Computed values

## CsLiGeF6 (space group P312, no. 149)
DFT (PBEsol) results
electron effective mass: 0.67 m0